InBiTe2 (R-3m) by HSE12 => minimum optical phonon frequency ω_min at the Γ point (imaginary modes negative) 28.44 1/cm
AuCu6Zn (P4/mmm) by GGA-PBEsol => minimum optical phonon frequency ω_min at the Γ point (imaginary modes negative) 90.35 1/cm, phonon-limited in-plane resistivity ρab at room temperature 3.663 μΩ cm, c-axis electron-phonon resistivity at room temperature 3.163 μΩ cm, EPC constant λ 0.174, 300 K electron mean free path 25.35 nm
Ca2NbN3 (C2/c) by GGA-PBEsol => minimum optical phonon frequency ω_min at the Γ point (imaginary modes negative) 82.63 1/cm, orientationally averaged electronic relative permittivity εr,∞ 6.902, long-wavelength index of refraction (isotropic average) 2.627
Zr2S4Br3Cl (P1) by SevenNet-0+D3(BJ) (machine-learned potential) => minimum optical phonon frequency ω_min at the Γ point (imaginary modes negative) 57.64 1/cm
β-GaSe (P63/mmc) by rVV10 => minimum optical phonon frequency ω_min at the Γ point (imaginary modes negative) 17.61 1/cm
L10 TaIr, +1.5% uniaxial strain along [100] by PET-OMAD-S (machine-learned potential) => minimum optical phonon frequency ω_min at the Γ point (imaginary modes negative) 127.0 1/cm
CsIrTe2 (P-3m1) by r²SCAN+D3(BJ)-ATM => minimum optical phonon frequency ω_min at the Γ point (imaginary modes negative) 51.94 1/cm, orientationally averaged electronic relative permittivity εr,∞ 10.55, long-wavelength index of refraction (isotropic average) 3.249
Sr2SeH2 (I4/mmm), +4.5% shear strain between [110] and [001] by DFT-LDA => minimum optical phonon frequency ω_min at the Γ point (imaginary modes negative) 94.96 1/cm, orientationally averaged electronic relative permittivity εr,∞ 5.351, long-wavelength index of refraction (isotropic average) 2.313
GeSnO3 (R-3c) by MACE-MPA-0 (machine-learned potential) => minimum optical phonon frequency ω_min at the Γ point (imaginary modes negative) -154.4 1/cm
GeTi3C3Sn (Amm2) by GGA-PBEsol => minimum optical phonon frequency ω_min at the Γ point (imaginary modes negative) 49.76 1/cm
VRhGe (F-43m) by optB86b-vdW => minimum optical phonon frequency ω_min at the Γ point (imaginary modes negative) 214.9 1/cm
La6MoO12 (R-3), at 4 GPa by r2SCAN meta-GGA => minimum optical phonon frequency ω_min at the Γ point (imaginary modes negative) 87.51 1/cm, orientationally averaged electronic relative permittivity εr,∞ 4.628, long-wavelength index of refraction (isotropic average) 2.151, birefringence (ne − no) -0.071
Hf2ZrCN2 (P3m1), +3% uniaxial strain along [11-20] by r2SCAN meta-GGA => minimum optical phonon frequency ω_min at the Γ point (imaginary modes negative) 88.81 1/cm
Sc3MgO (Pm-3m) by GGA-PBEsol => minimum optical phonon frequency ω_min at the Γ point (imaginary modes negative) 200.7 1/cm, EPC constant λ 0.182, 300 K electron mean free path 9.366 nm
tetragonal strontium dicarbide (I4/mmm), -0.5% biaxial strain in the (100) plane by GGA-PBEsol => minimum optical phonon frequency ω_min at the Γ point (imaginary modes negative) 194.6 1/cm
Al2B6N5P3 (P3m1) by PET-OMAD-S (machine-learned potential) => minimum optical phonon frequency ω_min at the Γ point (imaginary modes negative) 93.71 1/cm
WMoO6 (R3m), at 2 GPa by MACE-MPA-0 (machine-learned potential) => minimum optical phonon frequency ω_min at the Γ point (imaginary modes negative) -52.14 1/cm
Heusler MnPd2Ge by r2SCAN meta-GGA => minimum optical phonon frequency ω_min at the Γ point (imaginary modes negative) 102.4 1/cm
MgZr3N (Pmmm) by MACE-MPA-0 (machine-learned potential) => minimum optical phonon frequency ω_min at the Γ point (imaginary modes negative) 99.54 1/cm
K2Cd2OSe2 (C2/m), +3% biaxial strain in the (010) plane, other dimensions held by r2SCAN meta-GGA => minimum optical phonon frequency ω_min at the Γ point (imaginary modes negative) 58.81 1/cm
MgCdPb2P4 (I-4) by GGA-PBEsol => minimum optical phonon frequency ω_min at the Γ point (imaginary modes negative) 51.57 1/cm
HfV4W (F-43m) by GGA-PBEsol => minimum optical phonon frequency ω_min at the Γ point (imaginary modes negative) 145.4 1/cm, 300 K electron mean free path 1.695 nm
Na4H2O2BrCl (Pm), -3% uniaxial strain along [010] by GGA-PBEsol => minimum optical phonon frequency ω_min at the Γ point (imaginary modes negative) 65.04 1/cm
CaZnAsF (P4/nmm) by GGA-PBEsol (remark: doubtful) => minimum optical phonon frequency ω_min at the Γ point (imaginary modes negative) 81.99 1/cm, orientationally averaged electronic relative permittivity εr,∞ 9.110, long-wavelength index of refraction (isotropic average) 3.018
infinite-layer CaFeO2 (P4/mmm), on the lattice of CaCuO2 by r2SCAN meta-GGA => minimum optical phonon frequency ω_min at the Γ point (imaginary modes negative) 206.3 1/cm
PbCdSe2 (R-3m), -1% uniaxial strain along [0001] by r2SCAN meta-GGA => minimum optical phonon frequency ω_min at the Γ point (imaginary modes negative) 57.08 1/cm, average lattice thermal conductivity at room temperature 1.170 W m-1 K-1, in-plane (⊥ c) lattice thermal conductivity at room temperature 1.102 W m-1 K-1, lattice thermal conductivity κL along c at room temperature 1.304 W m-1 K-1, orientation-averaged phonon thermal conductivity at room temperature for isotopically pure material 1.172 W m-1 K-1
PbSnSSe (R3m), at 4.5 GPa by r2SCAN meta-GGA => minimum optical phonon frequency ω_min at the Γ point (imaginary modes negative) 58.90 1/cm
HfZr4S3Se7 (P3m1) by PET-OMat-S+D3(BJ) (machine-learned potential) => minimum optical phonon frequency ω_min at the Γ point (imaginary modes negative) 16.82 1/cm
PbGe8Si3 (P3m1), +0.75% shear strain between [1-100] and [11-20] by GGA-PBEsol => minimum optical phonon frequency ω_min at the Γ point (imaginary modes negative) 29.08 1/cm
Mg2Rh4GaSi (P4/mmm) by GGA-PBEsol => minimum optical phonon frequency ω_min at the Γ point (imaginary modes negative) 131.7 1/cm, phonon-limited in-plane resistivity ρab at room temperature 4.029 μΩ cm, c-axis electron-phonon resistivity at room temperature 4.185 μΩ cm, EPC constant λ 0.067, 300 K electron mean free path 52.00 nm
MoWAl (Fmm2) by GGA-PBEsol => minimum optical phonon frequency ω_min at the Γ point (imaginary modes negative) 102.6 1/cm, EPC constant λ 0.817, 300 K electron mean free path 3.022 nm
Ba2LiAuAs2 (P-6m2), +2% biaxial strain in the (10-10) plane by GGA-PBEsol => minimum optical phonon frequency ω_min at the Γ point (imaginary modes negative) 60.40 1/cm